amorphous Si40O40N18C10H14 cell representing SiOCN with 11 at.% H, reaction Si-N + CH3OH → Si-OCH3 + H-N of one molecule with one Si-N bond, at one 1.74 Å bond picked for a low transition state, with the attacked Si bonded to 1 O and 3 N, and the leaving N to 3 Si at angles of 110° and 115° to the bond, with the molecule beside it, before it reacts
functional: r²SCAN+rVV10
remark: the glass is a bond-switching model
r(Si_attacked–N_leaving): 1.74 Å
distance between the attacked Si and the O of the molecule: 3.37 Å
d(O_molecule–H_transferred): 0.97 Å
interatomic distance between the departing N and the migrating H: 2.53 Å